## orthorhombic niobium oxide phosphate (Pnma, No. 62)
HSE06 results
calculated band gap: 3.76 eV